Relaxed structures from a DFT study of the reaction Si-Si + H2S → Si-SH + H-Si of one molecule with one Si-Si bond in hydrogenated amorphous silicon carbide (SiC:H) with 42% H (modelled as Si40C44H60)

They can include metastable forms, forms that only their symmetry keeps from distorting, and reference structures, such as a clean host or a free molecule. Many lattices were held, and may come from another functional. Learned potentials proposed many of the starting structures, and made any amorphous part.

A cell of the film after the reaction (44 C, 62 H, 1 S and 40 Si atoms), relaxed in r2SCAN+rVV10:
147
Lattice="11.2553 -0.079 0.1815 -0.0796 11.4437 -0.0946 0.1815 -0.0948 11.2771" pbc="T T T"
C 0.828 2.953 -0.007
Si 0.454 6.76 -0.033
H 8.496 0.506 0.154
C 2.048 5.857 0.284
C 1.738 0.05 0.532
H 9.625 5.57 0.452
H 1.696 8.826 0.608
H 6.992 4.552 0.652
H 3.295 3.548 0.837
Si 1.942 4.145 0.934
H 2.749 6.42 0.91
H 4.346 9.722 0.947
H 4.488 1.706 1.136
Si 8.909 7.945 1.147
Si 11.053 11.187 1.114
C 9.498 2.999 1.215
H 5.59 3.644 1.208
Si 7.738 2.342 1.253
C 6.637 3.872 1.437
Si 11.037 1.991 1.497
C 10.763 7.585 1.518
C 8.086 9.642 1.566
H 0.036 8.54 1.719
H 7.025 9.373 1.684
H 9.499 3.878 1.876
H 6.909 6.62 1.856
H 8.393 5.679 2.068
C 7.963 6.681 2.134
Si 2.412 0.705 2.184
C 4.213 1.424 2.159
H 6.662 4.423 2.372
H 10.733 6.868 2.354
H 5.485 10.414 2.374
C 7.427 1.046 2.674
C 0.908 1.807 2.745
C 1.492 4.595 2.724
H 0.441 4.936 2.697
H 4.003 4.181 2.795
Si 5.582 0.373 2.947
C 10.465 10.779 2.902
Si 8.529 10.932 2.91
H 2.087 5.469 3.008
H 8.006 6.976 3.187
Si 4.295 2.859 3.393
H 8.554 3.429 3.597
H 2.162 10.028 3.701
C 2.058 11.118 3.687
H 9.694 8.14 3.756
Si 0.404 0.466 3.929
Si 1.45 3.13 3.851
Si 7.546 2.41 3.976
H 5.997 5.841 4.211
C 5.858 3.077 4.343
Si 10.144 9.458 4.254
C 2.996 2.408 4.649
H 6.949 8.212 4.564
C 5.06 0.286 4.785
C 8.624 10.411 4.761
H 9.829 4.664 5.018
H 5.252 10.735 5.05
Si 3.183 0.534 5.056
H 3.279 5.395 5.089
Si 5.719 4.742 5.175
H 0.874 8.591 5.269
Si 7.616 9.079 5.576
Si 5.859 1.743 5.681
C 7.809 1.818 5.719
Si 0.106 3.042 5.679
H 10.258 6.629 5.724
C 3.941 4.936 5.838
C 11.198 9.014 5.751
C 10.988 1.034 5.856
Si 9.118 0.452 6.036
C 9.91 4.134 5.973
H 0.225 9.99 6.13
Si 3.237 3.239 6.272
H 4.446 8.261 6.485
Si 8.3 3.439 6.586
H 6.225 10.936 6.613
C 6.841 4.759 6.676
H 10.19 4.889 6.715
H 3.997 5.65 6.663
Si 10.23 7.696 6.754
H 2.54 8.941 6.826
C 6.574 9.928 6.777
C 2.605 0.212 6.883
C 1.474 3.032 7.039
C 8.423 8.082 7.042
C 4.775 2.323 7.104
Si 1.05 1.173 7.212
H 2.831 7.068 7.438
Si 5.27 8.95 7.512
Si 7.332 6.467 7.63
C 8.812 -0.023 7.827
H 0.186 6.083 7.763
Si 2.673 10.042 7.799
H 8.739 2.943 7.916
Si 5.806 3.676 7.934
Si 4.005 0.829 8.019
H 1.252 3.568 7.972
H 7.98 0.636 8.134
Si 7.888 9.8 8.052
C 11.003 6.951 8.319
H 10.528 9.73 8.345
H 2.39 5.671 8.357
C 4.423 10.434 8.373
H 9.634 0.262 8.47
C 2.756 6.706 8.471
H 6.867 2.903 8.576
H 8.481 4.464 8.605
C 5.951 7.467 8.56
C 8.258 5.477 8.937
C 0.525 0.8 9.008
H 3.074 2.64 9.126
Si 4.502 6.458 9.216
Si 1.241 7.655 9.172
C 4.901 4.634 9.256
C 1.649 9.502 9.286
H 10.866 1.295 9.389
Si 11.32 10.379 9.421
H 3.968 4.126 9.51
C 3.345 1.671 9.566
Si 9.719 6.328 9.605
H 10.095 2.962 9.664
H 7.62 5.352 9.825
C 7.19 9.864 9.872
Si 5.329 10.44 10.022
Si 7.02 8.027 10.11
H 9.303 8.529 10.051
H 5.513 4.539 10.168
H 4.159 1.887 10.266
Si 1.742 1.333 10.432
S 7.322 1.883 10.512
H 6.365 2.82 10.541
C 8.824 7.668 10.519
H 2.676 5.711 10.57
H 5.353 0.342 10.684
H 4.427 6.76 10.652
Si 10.625 3.528 10.928
C 10.556 5.353 10.934
H 4.344 8.365 11.026
Si 2.443 9.79 11.007
C 10.394 10.156 11.007
H 10.666 9.114 11.208
C 4.269 9.447 11.173
Si 8.517 10.394 11.175
H 6.275 7.577 11.31

A cell of the film after the gas was taken out (44 C, 60 H and 40 Si atoms), relaxed in r2SCAN+rVV10:
144
Lattice="11.2553 -0.079 0.1815 -0.0796 11.4437 -0.0946 0.1815 -0.0948 11.2771" pbc="T T T"
Si 0.398 6.784 0.042
C 0.792 2.996 0.054
H 6.095 7.765 0.107
C 2.007 5.9 0.35
C 6.623 2.815 0.364
C 1.695 0.095 0.609
H 9.583 5.566 0.576
H 1.763 8.856 0.683
H 3.258 3.569 0.881
Si 7.902 1.587 1.006
Si 1.915 4.185 0.989
H 2.705 6.468 0.974
H 4.338 9.968 1.007
C 9.373 2.812 1.091
H 4.459 1.693 1.21
H 6.352 3.485 1.194
Si 8.836 7.987 1.163
Si 11.017 11.256 1.205
H 7.575 5.809 1.304
Si 11.01 2.047 1.57
C 10.696 7.645 1.558
C 8.037 9.684 1.627
H 8.99 3.673 1.656
H 6.974 9.434 1.76
H 11.216 8.541 1.904
C 7.828 6.624 1.995
C 4.196 1.418 2.234
Si 2.378 0.743 2.26
H 6.882 7.012 2.385
H 10.678 6.963 2.422
H 5.4 10.372 2.513
C 7.408 0.96 2.773
C 0.875 1.861 2.829
H 4.025 4.19 2.773
C 1.481 4.635 2.785
H 0.43 4.979 2.761
H 8.37 6.189 2.844
Si 5.548 0.345 3.041
C 10.44 10.803 2.989
Si 8.5 10.892 3.037
H 2.08 5.51 3.059
Si 4.299 2.889 3.427
H 8.567 3.419 3.539
H 9.663 8.155 3.828
H 2.128 10.076 3.782
C 2.027 11.167 3.764
Si 1.443 3.181 3.924
Si 0.374 0.511 4.008
Si 7.549 2.421 3.953
Si 10.151 9.461 4.34
C 5.87 3.123 4.359
H 6.069 5.897 4.357
H 6.981 8.208 4.634
C 3.001 2.463 4.706
C 5.036 0.325 4.872
C 8.639 10.405 4.875
Si 3.161 0.583 5.124
H 9.802 4.702 5.121
H 3.295 5.434 5.14
H 5.221 10.782 5.16
Si 5.735 4.764 5.26
H 0.873 8.571 5.364
Si 5.865 1.794 5.721
C 7.812 1.862 5.726
Si 7.616 9.077 5.666
Si 0.098 3.09 5.753
H 10.217 6.646 5.804
C 11.201 9.007 5.834
C 10.971 1.08 5.932
C 3.951 4.98 5.898
Si 9.105 0.494 6.101
C 9.893 4.167 6.073
H 0.232 9.986 6.207
Si 3.244 3.289 6.336
H 4.413 8.312 6.549
Si 8.278 3.457 6.648
H 4.009 5.7 6.718
H 6.227 10.96 6.65
C 6.818 4.751 6.8
H 10.165 4.92 6.82
Si 10.208 7.706 6.841
C 6.562 9.952 6.839
C 2.576 0.262 6.945
H 2.505 8.99 6.917
C 1.476 3.08 7.103
C 8.408 8.106 7.141
C 4.791 2.363 7.174
Si 1.032 1.225 7.277
H 2.807 7.159 7.523
Si 5.244 8.994 7.574
Si 7.303 6.496 7.736
C 8.768 0.049 7.898
H 0.181 6.1 7.852
Si 2.632 10.098 7.879
H 8.655 2.941 7.989
H 1.256 3.618 8.035
Si 3.982 0.875 8.066
Si 5.785 3.695 8.09
Si 7.873 9.852 8.123
H 7.916 0.691 8.188
H 2.37 5.747 8.416
C 10.973 6.957 8.404
H 10.476 9.787 8.436
C 4.396 10.486 8.415
C 2.726 6.782 8.55
H 9.577 0.348 8.553
C 5.924 7.526 8.64
H 8.397 4.482 8.735
H 6.76 2.926 8.9
C 0.5 0.859 9.066
C 8.202 5.503 9.057
H 3.021 2.672 9.179
C 4.791 4.69 9.329
Si 4.468 6.532 9.311
Si 1.196 7.701 9.26
H 10.845 1.363 9.437
H 3.797 4.241 9.411
C 1.591 9.561 9.377
Si 11.259 10.456 9.509
C 3.31 1.708 9.62
H 10.156 3.073 9.585
Si 9.68 6.353 9.694
C 7.167 9.955 9.931
H 7.567 5.422 9.954
Si 5.351 10.582 10.025
H 9.288 8.612 10.086
Si 7.01 8.118 10.174
H 4.116 1.955 10.316
H 5.261 4.474 10.299
H 5.55 0.552 10.523
Si 1.711 1.373 10.5
C 8.813 7.745 10.542
H 2.629 5.766 10.633
H 4.389 6.884 10.74
H 7.301 3.325 10.877
Si 10.587 3.524 10.936
C 10.496 5.357 11.04
H 4.449 8.592 11.106
Si 2.431 9.859 11.078
C 10.271 10.354 11.078
H 5.892 2.325 11.203
C 4.283 9.669 11.233
H 10.424 9.292 11.292
Si 8.383 10.66 11.297

A cell of the film with the gas or its products, at a minimum along the reaction's path (44 C, 62 H, 1 S and 40 Si atoms), relaxed in r2SCAN+rVV10:
147
Lattice="11.3069 0.6532 0.2007 0.643 11.8084 0.0345 0.1989 0.0314 11.1319" pbc="T T T"
Si 8.944 5.21 0.439
C 3.981 2.815 0.488
H 3.043 10.337 0.465
H 1.693 6.048 0.636
H 11.15 6.113 0.639
C 10.304 12.132 0.638
H 3.586 1.82 0.7
Si 9.084 2.1 0.888
C 7.161 2.234 0.863
Si 1.455 8.478 0.91
Si 5.684 5.402 1.05
H 5.377 6.865 1.067
C 10.852 9.224 1.137
Si 6.547 0.543 1.325
C 10.34 6.039 1.375
H 1.551 4.338 1.484
C 7.444 5.087 1.709
H 5.563 10.24 1.737
H 5.207 0.68 1.914
Si 3.953 4.011 1.909
C 8.245 8.193 2.007
Si 10.063 10.891 2.089
H 10.709 5.383 2.17
Si 10.109 7.77 2.151
H 2.996 0.998 2.274
C 2.196 4.512 2.348
Si 7.496 3.309 2.381
C 9.292 2.771 2.618
C 2.145 8.485 2.644
C 8.215 11.375 2.622
H 10.08 3.519 2.713
H 2.103 5.547 2.672
Si 7.586 6.591 2.795
H 2.812 7.636 2.845
H 5.022 9.022 2.843
H 2.737 9.397 2.797
C 5.628 9.929 2.79
Si 7.504 9.686 3.109
H 1.837 3.868 3.158
C 3.423 1.04 3.28
H 9.391 2.041 3.423
H 0.489 6.163 3.401
Si 4.597 2.555 3.534
H 5.335 5.841 3.568
C 6.513 2.456 3.678
H 5.427 7.59 3.705
H 8.693 6.331 3.762
C 6.007 6.676 3.811
C 10.896 10.634 3.849
C 11.035 7.564 3.876
Si 0.744 8.51 3.872
Si 4.834 11.241 3.923
H 2.572 1.237 3.957
Si 7.078 0.707 4.147
H 11.502 11.528 4.092
H 8.031 4.858 4.653
H 3.789 10.508 4.705
H 3.26 5.552 4.862
H 0.897 4.193 5.031
C 8.022 9.615 5.006
C 6.129 11.891 5.07
H 1.347 8.655 5.226
H 9.271 1.281 5.257
C 4.477 3.153 5.293
Si 6.372 3.315 5.333
Si 9.627 10.646 5.309
C 8.444 0.586 5.442
C 7.436 4.811 5.58
Si 6.585 6.466 5.559
Si 10.392 7.148 5.694
H 1.441 2.7 5.755
Si 3.221 4.402 5.819
C 1.44 3.789 5.897
Si 8.275 7.995 5.926
Si 4.86 1.486 6.149
Si 6.694 10.477 6.127
H 9.443 3.299 6.209
H 2.575 0.734 6.357
H 11.462 7.871 6.429
H 5.606 9.476 6.363
H 5.464 6.561 6.532
C 6.513 2.11 6.722
Si 8.787 4.488 6.833
C 3.362 0.933 7.098
H 3.585 4.992 7.129
C 10.143 5.776 7.142
H 10.894 9.472 7.108
C 10.171 10.29 7.093
Si 7.753 0.818 7.189
H 12.039 12.33 7.305
H 11.063 2.464 7.357
Si 0.384 4.121 7.436
H 1.994 8.012 7.38
H 4.143 11.814 7.686
H 2.975 1.694 7.785
C 8.32 8.098 7.798
C 7.394 11.122 7.78
H 5.448 4.265 7.9
Si 6.406 3.157 8.146
H 3.526 7.623 8.126
Si 11.006 11.615 8.105
C 11.072 3.109 8.239
H 7.342 7.871 8.23
Si 8.699 9.812 8.236
H 11.373 8.394 8.331
H 6.522 6.22 8.418
C 2.49 7.882 8.356
H 2.98 10.63 8.422
C 8.05 3.977 8.472
Si 9.611 6.96 8.64
H 0.528 2.022 8.702
C 8.971 0.965 8.772
H 2.442 4.266 8.794
C 1.469 4.773 8.873
H 4.61 2.154 9.132
Si 9.434 2.873 9.14
Si 2.321 9.586 9.227
C 5.677 1.977 9.34
Si 1.551 6.588 9.335
C 11.135 7.844 9.252
Si 6.473 11.935 9.302
Si 7.285 5.436 9.412
H 5.079 11.432 9.405
S 5.067 8.989 9.459
C 11.807 10.732 9.507
H 0.984 4.34 9.767
H 5.067 7.719 9.911
H 5.003 4.859 9.983
C 9.089 9.728 10.083
C 8.614 6.484 10.236
H 0.841 0.722 10.33
Si 10.822 9.323 10.324
Si 9.159 11.6 10.406
C 5.966 4.712 10.497
H 5.329 9.482 10.674
Si 0.893 11.206 10.718
H 3.609 3.24 10.764
Si 5.93 2.856 10.925
C 9.799 3.519 10.897
C 7.333 11.543 10.885
H 10.896 3.62 10.963
C 2.142 6.914 11.114
H 3.246 6.937 11.091
Si 8.221 8.267 11.135
H 6.774 8.416 11.093
C 2.322 10.009 11.121
H 7.17 10.482 11.077

A cell of the film with the gas or its products, at a minimum along the reaction's path (44 C, 62 H, 1 S and 40 Si atoms), relaxed in r2SCAN+rVV10:
147
Lattice="11.3069 0.6532 0.2007 0.643 11.8084 0.0345 0.1989 0.0314 11.1319" pbc="T T T"
C 3.983 2.813 0.502
Si 8.936 5.22 0.454
H 3.057 10.313 0.484
H 11.14 6.134 0.643
H 3.591 1.816 0.713
H 1.73 6.044 0.706
C 10.304 12.137 0.654
Si 9.083 2.107 0.903
C 7.161 2.239 0.876
Si 1.452 8.473 0.947
Si 5.675 5.41 1.06
H 5.371 6.871 1.076
C 10.848 9.23 1.161
Si 6.544 0.548 1.338
C 10.335 6.05 1.385
H 1.541 4.341 1.501
C 7.437 5.093 1.721
H 5.551 10.214 1.749
H 5.208 0.685 1.936
Si 3.95 4.01 1.92
C 8.237 8.199 2.024
Si 10.063 10.898 2.107
H 10.715 5.391 2.172
Si 10.101 7.777 2.169
H 2.994 1.009 2.291
Si 7.495 3.317 2.393
C 2.186 4.473 2.373
C 9.292 2.78 2.631
C 8.217 11.383 2.635
H 10.081 3.528 2.723
C 2.147 8.48 2.678
H 2.082 5.487 2.758
Si 7.579 6.595 2.809
H 2.751 9.384 2.827
C 5.627 9.932 2.809
H 2.801 7.619 2.874
H 5.027 9.024 2.887
H 1.834 3.779 3.145
Si 7.502 9.695 3.123
C 3.423 1.05 3.296
H 9.391 2.053 3.439
H 0.49 6.174 3.406
Si 4.6 2.563 3.549
H 5.339 5.831 3.592
C 6.517 2.466 3.693
H 5.415 7.582 3.717
H 8.69 6.332 3.772
C 6.003 6.674 3.829
C 11.034 7.568 3.892
Si 0.742 8.515 3.896
C 10.901 10.643 3.865
Si 4.838 11.25 3.934
H 2.575 1.245 3.977
H 11.509 11.535 4.107
Si 7.084 0.718 4.158
H 8.034 4.866 4.672
H 3.795 10.522 4.725
H 3.259 5.56 4.882
C 8.032 9.624 5.016
H 0.901 4.194 5.053
C 6.134 11.903 5.078
H 9.277 1.29 5.271
C 4.48 3.162 5.308
Si 6.375 3.324 5.348
H 1.335 8.661 5.255
Si 9.634 10.655 5.325
C 8.45 0.596 5.456
C 7.439 4.82 5.6
Si 6.591 6.477 5.575
Si 10.4 7.146 5.71
H 1.449 2.705 5.781
Si 3.225 4.409 5.837
C 1.445 3.794 5.921
Si 8.288 8.001 5.932
Si 6.709 10.493 6.128
Si 4.864 1.493 6.162
H 9.445 3.305 6.222
H 5.614 9.49 6.337
H 2.572 0.76 6.354
H 11.471 7.868 6.446
H 5.474 6.583 6.554
C 6.516 2.116 6.734
Si 8.792 4.492 6.851
C 3.358 0.936 7.101
H 3.591 5.001 7.147
H 10.891 9.472 7.13
C 10.173 10.295 7.112
Si 7.756 0.825 7.203
C 10.148 5.778 7.163
H 12.046 12.331 7.329
H 11.063 2.466 7.372
H 2.112 7.982 7.441
Si 0.388 4.122 7.459
H 4.127 11.806 7.674
H 2.978 1.687 7.802
C 8.337 8.101 7.801
C 7.394 11.131 7.788
H 5.455 4.272 7.911
Si 11.008 11.618 8.123
Si 6.409 3.161 8.16
H 7.363 7.859 8.224
H 4.925 9.153 8.194
C 11.073 3.108 8.256
H 3.566 7.574 8.334
Si 8.694 9.817 8.251
H 6.534 6.203 8.414
H 11.396 8.384 8.36
C 8.055 3.977 8.488
C 2.522 7.857 8.457
H 3.051 10.572 8.498
H 0.53 2.018 8.717
Si 9.613 6.967 8.657
C 8.972 0.967 8.79
H 2.448 4.273 8.814
C 1.469 4.764 8.905
H 4.611 2.163 9.142
Si 9.436 2.874 9.158
H 5.49 7.663 9.315
C 11.135 7.843 9.28
Si 2.301 9.569 9.281
Si 6.464 11.939 9.317
C 5.677 1.984 9.35
Si 7.288 5.431 9.428
Si 1.541 6.572 9.395
H 5.066 11.45 9.409
S 5.369 8.999 9.454
C 11.808 10.735 9.529
H 0.994 4.308 9.792
H 5.002 4.864 9.994
C 9.08 9.731 10.101
C 8.598 6.497 10.252
Si 10.814 9.324 10.35
H 0.853 0.718 10.356
Si 9.15 11.604 10.423
C 5.963 4.716 10.509
Si 0.898 11.206 10.746
H 3.609 3.236 10.778
Si 5.93 2.859 10.936
C 9.797 3.528 10.913
C 7.326 11.549 10.898
H 10.893 3.631 10.982
H 3.245 6.963 11.107
H 7.136 10.493 11.086
C 2.142 6.904 11.165
Si 8.193 8.281 11.158
H 6.734 8.454 11.158
C 2.323 10 11.157

A cell of the film with the gas or its products, at a minimum along the reaction's path (44 C, 62 H, 1 S and 40 Si atoms), relaxed in r2SCAN+rVV10:
147
Lattice="11.3069 0.6532 0.2007 0.643 11.8084 0.0345 0.1989 0.0314 11.1319" pbc="T T T"
C 1.769 6.852 0.049
C 2.134 10.015 0.062
C 3.916 2.84 0.395
Si 8.996 5.303 0.357
H 3.599 1.793 0.475
Si 6.051 5.871 0.637
H 5.231 8.3 0.643
H 3.037 10.363 0.574
C 10.323 12.232 0.589
H 1.5 6.053 0.745
H 11.185 6.152 0.71
Si 9.068 2.194 0.848
C 7.139 2.326 0.804
Si 1.414 8.505 0.937
C 10.827 9.322 1.081
H 1.038 3.667 1.216
Si 6.539 0.626 1.262
S 4.602 7.28 1.265
C 10.308 6.134 1.358
C 7.456 5.206 1.645
H 5.178 0.739 1.816
H 3.687 5.211 1.759
H 5.488 10.277 1.757
Si 3.395 3.768 1.908
C 8.177 8.298 1.898
Si 10.047 10.992 2.028
Si 10.058 7.881 2.066
C 1.549 3.583 2.18
H 10.569 5.504 2.211
H 3.003 0.964 2.258
Si 7.437 3.414 2.305
H 1.293 2.609 2.606
C 9.231 2.88 2.578
C 8.199 11.476 2.57
H 10.02 3.625 2.682
C 2.093 8.518 2.672
H 1.159 4.36 2.841
Si 7.578 6.701 2.763
H 2.794 9.349 2.803
C 5.622 10.002 2.814
H 2.63 7.596 2.919
H 5.059 9.077 2.933
Si 7.495 9.784 3.051
C 3.402 1.036 3.275
H 0.506 6.342 3.276
H 9.318 2.156 3.39
Si 4.514 2.6 3.52
C 6.443 2.558 3.602
H 5.387 5.897 3.563
H 8.718 6.456 3.694
H 5.456 7.632 3.777
C 11.008 7.681 3.796
Si 0.688 8.641 3.849
C 10.875 10.766 3.778
H 2.533 1.231 3.927
C 6.049 6.725 3.85
Si 4.832 11.279 3.949
H 11.488 11.657 4.011
Si 7.052 0.801 4.09
H 8.041 4.907 4.58
H 3.164 5.486 4.564
H 3.81 10.542 4.756
C 8.048 9.692 4.947
H 0.857 4.088 4.968
C 6.135 11.963 5.053
H 9.267 1.379 5.192
H 1.254 8.795 5.218
Si 9.631 10.76 5.242
C 4.459 3.209 5.278
Si 6.356 3.385 5.286
C 8.432 0.694 5.378
C 7.48 4.845 5.526
Si 6.652 6.511 5.568
Si 10.431 7.205 5.613
Si 3.186 4.48 5.676
H 1.516 2.698 5.792
C 1.448 3.793 5.845
Si 8.324 8.073 5.872
Si 4.857 1.547 6.135
H 9.524 3.344 6.143
Si 6.727 10.546 6.092
H 11.529 7.894 6.34
H 5.65 9.538 6.347
H 2.591 0.736 6.362
H 5.553 6.607 6.563
C 6.511 2.177 6.679
Si 8.842 4.522 6.757
H 3.542 5.256 6.891
H 10.932 9.563 6.997
C 10.226 10.396 7.012
H 0.791 11.775 7.036
Si 7.772 0.899 7.139
C 3.37 0.978 7.097
C 10.185 5.832 7.055
H 11.117 2.527 7.344
Si 0.422 4.183 7.381
H 2.728 7.985 7.575
C 8.383 8.194 7.737
C 7.438 11.193 7.731
H 4.174 11.88 7.715
H 2.964 1.751 7.758
H 5.459 4.323 7.856
Si 11.076 11.704 8.041
Si 6.412 3.208 8.111
C 11.11 3.184 8.216
H 7.408 7.956 8.177
H 11.535 8.512 8.217
Si 8.77 9.911 8.161
C 8.084 4.01 8.39
H 6.575 6.297 8.36
Si 9.701 7.049 8.525
H 3.271 10.587 8.596
C 9.022 1.041 8.713
H 0.564 2.113 8.693
H 2.523 4.39 8.668
C 2.777 7.902 8.673
C 1.528 4.837 8.808
H 3.821 7.654 8.921
H 4.607 2.198 9.061
Si 9.468 2.936 9.092
C 11.225 7.965 9.118
C 5.667 2.023 9.307
Si 7.37 5.48 9.295
Si 2.399 9.646 9.325
Si 6.499 11.966 9.269
Si 1.569 6.631 9.37
H 5.164 11.326 9.399
C 11.916 10.843 9.456
H 1.105 4.329 9.694
H 5.049 5.003 9.885
C 9.177 9.845 9.986
C 8.734 6.542 10.095
Si 10.889 9.417 10.242
Si 9.207 11.693 10.341
H 0.938 0.791 10.391
C 5.984 4.757 10.404
H 6.817 8.781 10.583
H 3.571 3.276 10.658
Si 0.939 11.283 10.725
C 7.4 11.619 10.832
Si 5.893 2.942 10.891
C 9.811 3.595 10.852
H 10.909 3.676 10.928
Si 8.215 8.374 10.951
H 7.222 10.563 11.033
H 3.06 6.838 11.144
H 6.866 7.051 11.119

A cell of the film after the reaction (44 C, 62 H, 1 S and 40 Si atoms), relaxed in r2SCAN+rVV10:
147
Lattice="11.3069 0.6532 0.2007 0.643 11.8084 0.0345 0.1989 0.0314 11.1319" pbc="T T T"
C 1.808 6.869 0.074
C 2.144 10.035 0.079
C 3.912 2.732 0.382
Si 9.003 5.315 0.367
H 3.643 1.671 0.454
Si 6.04 5.847 0.644
H 3.052 10.378 0.587
C 10.333 12.244 0.6
H 11.191 6.176 0.692
C 7.144 2.324 0.812
H 1.541 6.065 0.767
Si 9.073 2.204 0.856
Si 1.431 8.524 0.952
C 10.845 9.334 1.097
H 0.984 3.578 1.196
S 4.728 7.382 1.198
Si 6.55 0.623 1.276
C 10.326 6.149 1.357
H 3.563 5.103 1.62
C 7.463 5.215 1.644
H 5.195 0.73 1.842
H 5.486 10.241 1.78
Si 3.343 3.67 1.869
C 8.19 8.309 1.905
Si 10.06 11.005 2.041
H 3.883 6.814 2.064
Si 10.07 7.891 2.076
C 1.503 3.44 2.151
H 10.608 5.517 2.202
H 3.01 0.942 2.282
Si 7.44 3.421 2.307
H 1.254 2.444 2.523
C 9.233 2.893 2.585
C 8.215 11.482 2.582
H 10.018 3.642 2.688
C 2.106 8.545 2.692
Si 7.581 6.712 2.76
H 2.811 9.372 2.83
C 5.638 10.007 2.844
H 1.11 4.177 2.856
H 2.614 7.624 2.991
H 5.091 9.079 2.989
Si 7.51 9.792 3.065
C 3.411 1.027 3.297
H 0.521 6.35 3.289
H 9.323 2.172 3.4
Si 4.514 2.601 3.521
C 6.446 2.566 3.605
H 5.409 5.879 3.573
H 8.721 6.462 3.69
H 5.45 7.623 3.779
C 11.022 7.692 3.808
C 10.885 10.782 3.792
H 2.542 1.227 3.949
C 6.054 6.724 3.853
Si 0.692 8.659 3.863
Si 4.848 11.28 3.972
H 11.501 11.671 4.025
Si 7.063 0.811 4.099
H 3.162 5.483 4.534
H 8.057 4.918 4.586
H 3.832 10.541 4.787
H 0.855 4.114 4.982
C 8.065 9.702 4.959
C 6.15 11.973 5.069
H 9.28 1.39 5.202
H 1.265 8.807 5.229
C 4.466 3.223 5.276
Si 6.365 3.397 5.287
Si 9.643 10.773 5.255
C 8.444 0.707 5.388
C 7.493 4.855 5.531
Si 6.665 6.521 5.572
Si 10.443 7.217 5.629
Si 3.191 4.494 5.666
H 1.517 2.717 5.79
C 1.454 3.811 5.852
Si 8.337 8.084 5.883
Si 4.868 1.561 6.141
Si 6.744 10.555 6.104
H 9.533 3.356 6.161
H 2.6 0.748 6.374
H 11.54 7.909 6.356
H 5.668 9.546 6.359
H 5.571 6.618 6.571
C 6.521 2.191 6.68
Si 8.85 4.536 6.77
H 3.551 5.295 6.864
H 10.953 9.578 7.01
C 10.242 10.407 7.024
H 0.802 11.79 7.05
Si 7.782 0.912 7.148
C 3.378 1.003 7.107
C 10.196 5.845 7.073
H 11.129 2.543 7.357
Si 0.436 4.197 7.396
H 2.735 8.002 7.592
C 8.394 8.201 7.75
C 7.457 11.2 7.74
H 4.18 11.916 7.741
H 2.97 1.789 7.753
H 5.461 4.327 7.865
Si 6.423 3.216 8.116
Si 11.088 11.718 8.055
C 11.12 3.199 8.23
H 7.419 7.967 8.19
H 11.547 8.506 8.239
Si 8.787 9.919 8.171
C 8.088 4.027 8.402
H 6.551 6.31 8.402
Si 9.706 7.057 8.547
H 3.284 10.604 8.613
C 9.031 1.054 8.723
H 0.569 2.126 8.71
H 2.549 4.41 8.668
C 2.79 7.919 8.689
C 1.552 4.851 8.82
H 3.836 7.674 8.933
H 4.628 2.187 9.05
Si 9.474 2.951 9.102
C 11.237 7.967 9.147
C 5.688 2.016 9.298
Si 7.358 5.485 9.321
Si 2.413 9.662 9.342
Si 6.514 11.963 9.272
Si 1.591 6.643 9.391
H 5.179 11.322 9.397
C 11.929 10.856 9.469
H 1.14 4.334 9.706
H 5.034 4.975 9.9
C 9.194 9.856 9.998
C 8.726 6.555 10.114
Si 10.905 9.43 10.257
H 0.945 0.808 10.402
C 5.968 4.726 10.42
Si 9.216 11.704 10.352
H 3.558 3.147 10.639
H 6.827 8.784 10.596
Si 0.949 11.299 10.738
C 7.407 11.622 10.842
Si 5.892 2.913 10.894
C 9.816 3.607 10.862
H 10.915 3.686 10.936
Si 8.22 8.4 10.962
H 7.226 10.566 11.043
H 6.789 7.03 11.056
H 3.1 6.863 11.162
